Calculated properties

When RbTaB₂O₆ (space group Pmn2₁) is calculated with the study of doping limits (r2SCAN, against HSE06's band edges), the E_CBM − E_pin for n-type doping is 0.24 eV. We ran r2SCAN+rVV10 on the Sc₃Bi₂Se(101̄0) surface (space group P6₃/mmc) and found that its work function φ is 4.4 eV. When CuMg₃Hg₁₂S₁₆ (space group I4̄3m) is calculated with r2SCAN+rVV10, the enthalpy of formation is -0.5 eV/atom. We ran r²SCAN on Nb₅Pd (space group Cmmm) and found that its enthalpy of formation is -0.1 eV/atom. When Sc4InN3 (space group P63/mmc) is calculated with r2SCAN+rVV10, the weighted surface energy of the Wulff shape is 1.86 J/m^2, the fraction of the Wulff shape covered by the predominant {hkl} family is 44 %, the particle flatness (Wulff model) is 1, the elongation of the crystal's equilibrium form is 1.17, the Wulff shape sphericity Ψ is 0.93 and the E_form (5 nm NP) is -1.626 eV/atom. We ran r²SCAN on In12V3WO28 (space group Imm2) and found that its bulk modulus B is 165 GPa. We ran r²SCAN on TbSnGe (space group Cmcm) and found that its density is 8.12 g/cm3, its decomposition energy (negative if stable) is -8 meV/atom and its N(EF) is 0.40 per eV per atom. We ran r²SCAN on Ti₅In₂O₂ (space group Imma) and found that its enthalpy of formation is -1.3 eV/atom. When BaHfN₂ (space group P4/nmm) is calculated with the study of doping limits (r2SCAN, against HSE06's band edges), the E_CBM − E_pin for n-type doping is -0.84 eV, the p-type doping limit above the VBM is 0.33 eV and the lower of the n-type and p-type doping limits is -0.84 eV. When wurtzite-stannite copper cadmium germanium sulfide (space group Pmn2₁) is calculated with DD-r2SCANH with spin-orbit coupling, the bandgap difference (lowest direct − fundamental, DD-r2SCANH) is 0.00 eV. When the Zr₃P(101) surface (space group P4₂/n) is calculated with PBEsol, the surface energy per unit area is 2.0 J/m^2. We ran r²SCAN on LuPt8 (space group I4/mmm) and found that its computed VBM–CBM gap is 0.0 eV.